According to r2SCAN+rVV10, YInSe2 [R3m] (remark: without LO-TO splitting) has a top zone-centre optical mode of 201 1/cm.